NaRhBi in I4/mmm, tetragonal, face: (0 0 1) / r2SCAN+rVV10 / share of the equilibrium shape on {001} 52 %
NiIn8Se7 in R3m / r2SCAN+rVV10 / volume 26.9 Å³ per atom
RhIr in I41/amd, tetragonal / r2SCAN / net moment 0.00 μB per atom
Fe4GaB4 in Immm, orthorhombic / r2SCAN / density 7.14 g/cm³ / energy above competing phases 47 meV/atom / cohesive energy 5.32 eV/atom / states at Fermi level 0.40 per eV per atom
In3GaTe4 in I-42m, tetragonal / r2SCAN+rVV10 / volume 31.1 Å³ per atom
Mg2SnS4 in P4122, tetragonal / r2SCAN+rVV10 / energy of formation -1.18 eV per atom
K2Sr14Ge3Te9 in R3 / r2SCAN+rVV10 / bulk modulus 32 GPa
CaY7Si3O16(AsO4) in P1, (112) surface / r2SCAN / surface energy 1.22 J/m²
Zn8Be8Ge15WN32 in P-4 / B3LYP / volume 10.6 Å³ per atom
Co5Si3 in P63/mcm, hexagonal / r2SCAN / density 7.20 g/cm³ / energy above competing phases 47 meV/atom / cohesive energy 5.02 eV/atom / states at Fermi level 0.59 per eV per atom
AgHgCdTe3 (11-2) in P-1, triclinic / r2SCAN+rVV10 / surface energy 0.34 J/m²
Mn4AlB4 in Immm, orthorhombic / r2SCAN / calculated band gap 0.00 eV